[r²SCAN] Mn1 Pd4 (space group I4/m, tetragonal), (121)-oriented surface (remark: on (121), S next to Mn and Pd, H to Pd): energy of H2S's fragments side by side in r2SCAN = -1.58 eV
[r²SCAN] HoPd2In7 (space group I4/mmm), (116) surface (remark: on (116), next to Ho and In): energy of H2S's fragments side by side in r2SCAN = -0.93 eV
[r²SCAN] Er5Pd2Te (space group I4/mcm), (001) surface (remark: on (001), next to Er): energy of H2S's fragments side by side in r2SCAN = -5.83 eV
[r²SCAN] Al1 Pd1 Sm1 (space group Pnma, orthorhombic), (101)-oriented surface (remark: on (101), S next to Sm, H to Pd and Sm): energy of H2S's fragments side by side in r2SCAN = -2.41 eV
[r²SCAN] B2 Ni5 Y1 (space group Immm, orthorhombic), (103)-oriented surface (remark: on (103), S next to Ni, H to B and Ni): energy of H2S's fragments side by side in r2SCAN = -1.62 eV
[r²SCAN] Ga1 In2 Pd2 (space group P-3m1, trigonal), (01-11)-oriented surface (remark: on (01−11), S next to In and Pd, H to Pd): energy of H2S's fragments side by side in r2SCAN = -0.62 eV
[r²SCAN] Ni5 Ru1 Sc6 (space group Cmmm, orthorhombic), (010)-oriented surface (remark: on (010), next to Ni and Sc): energy of H2S's fragments side by side in r2SCAN = -2.93 eV
[r²SCAN] Co2 Ni1 V1 (space group R-3m, rhombohedral), (0001)-oriented surface (remark: on the VNi3 side of (0001), next to Ni and V): energy of H2S's fragments side by side in r2SCAN = -2.06 eV
[r²SCAN] Ni1 Sc1 Si1 (space group Pnma, orthorhombic), (101)-oriented surface (remark: on (101), S next to Ni and Sc, H to Ni): energy of H2S's fragments side by side in r2SCAN = -1.95 eV
[r²SCAN] Co1 Ni1 Si4 (space group R-3m, rhombohedral), (0001)-oriented surface (remark: on the first side of (0001), S next to Si, H to Co and Si): energy of H2S's fragments side by side in r2SCAN = -1.01 eV
[r²SCAN] In1 Pd3 Tm2 (space group P-3m1, trigonal), (11-20)-oriented surface (remark: on (11−20), next to Pd and Tm): energy of H2S's fragments side by side in r2SCAN = -2.26 eV
[r²SCAN] La2Pd4GaGe3 (space group P4mm), (001) surface (remark: on the La side of (001), next to La): energy of H2S's fragments side by side in r2SCAN = -2.16 eV